- NiGe2 [Pnnm]: PBEsol transverse wave speed c_T in a polycrystalline solid 2.802 km/s, Debye temperature Θ_D from the average sound velocity 376.8 K
- TaNbPt8 [P4/m]: PET-OMAD-S (machine-learned potential) transverse wave speed c_T in a polycrystalline solid 2.123 km/s, Debye temperature Θ_D from the average sound velocity 286.0 K
- Na2AcYTeS3 [Pm]: PET-OMat-S (machine-learned potential) transverse wave speed c_T in a polycrystalline solid 2.128 km/s, Debye temperature Θ_D from the average sound velocity 233.4 K
- Al2B3N4As [Imm2]: r2SCAN transverse wave speed c_T in a polycrystalline solid 6.601 km/s, Debye temperature Θ_D from the average sound velocity 1039 K
- Ba2Ca2Ag3AuBi4 [Cm]: PET-OMat-S (machine-learned potential) transverse wave speed c_T in a polycrystalline solid 1.484 km/s, Debye temperature Θ_D from the average sound velocity 157.6 K
- Pd5PtCu2 [I4/mmm]: PET-OMat-S (machine-learned potential) transverse wave speed c_T in a polycrystalline solid 2.086 km/s, Debye temperature Θ_D from the average sound velocity 286.9 K
- Sr3CaPt6Zn2 [R3m]: PET-MAD-S 1.6 (machine-learned potential) transverse wave speed c_T in a polycrystalline solid 2.086 km/s, Debye temperature Θ_D from the average sound velocity 257.4 K
- BaSr3Bi2O [Immm]: PBEsol+D3 transverse wave speed c_T in a polycrystalline solid 1.962 km/s, Debye temperature Θ_D from the average sound velocity 205.0 K
- RbSiH2 [C2]: HSE06 transverse wave speed c_T in a polycrystalline solid 1.339 km/s, Debye temperature Θ_D from the average sound velocity 153.5 K
- YGa3O6 [R3]: r2SCAN transverse wave speed c_T in a polycrystalline solid 3.560 km/s, Debye temperature Θ_D from the average sound velocity 538.9 K
- Na6Ga2As3P [Cm]: PBEsol transverse wave speed c_T in a polycrystalline solid 1.824 km/s, Debye temperature Θ_D from the average sound velocity 210.6 K
- Be2Zn2STe3 [Pmm2]: HISS transverse wave speed c_T in a polycrystalline solid 2.675 km/s, Debye temperature Θ_D from the average sound velocity 311.2 K
- Cd4As3P5 [P2]: PET-OMAD-S (machine-learned potential) transverse wave speed c_T in a polycrystalline solid 2.161 km/s, Debye temperature Θ_D from the average sound velocity 252.8 K
- InGaAlN3 [P63mc]: PBEsol transverse wave speed c_T in a polycrystalline solid 3.829 km/s, Debye temperature Θ_D from the average sound velocity 549.6 K
- B2Al2NAs2P [P1]: PBEsol transverse wave speed c_T in a polycrystalline solid 4.398 km/s, Debye temperature Θ_D from the average sound velocity 601.9 K
- ScPO4 [P21/c]: PBEsol transverse wave speed c_T in a polycrystalline solid 5.556 km/s, Debye temperature Θ_D from the average sound velocity 875.2 K